compound, space group, case, theory, remark, result
alpha-quartz SiO2, P3221, "Mg on Si's site next to a vacancy of O, net spin 0 μB at charge 0 and 1 μB at charge -1, in a metastable form at charge 0", HISS + one-dimensional multiphonon theory with HSE06 coupling, "it has rearranged away from the named sites; one vibration describes it poorly; from an extrapolated curve; depends on where the coupling is taken; such values missed their lab check badly, and real capture can be far faster", σ_n(T = 300 K) for direct multiphonon capture of an electron at a defect of charge 0 8.4e-15 cm²
substitutional Cl at an inner S site in a freestanding TiS3 monolayer, -, -, HSE06, "such sites, shapes and spins missed their lab check", total magnetic moment (spin only) in charge state +1 0.0 μB; nearest-neighbor Cl–Ti distance in charge state +1 2.51 Å; Bader charge of the Cl atom in charge state +1 -0.68 e; total magnetic moment (spin only) in charge state 0 1 μB; nearest-neighbor Cl–Ti distance in charge state 0 2.50 Å; Bader charge of the Cl atom in charge state 0 -0.69 e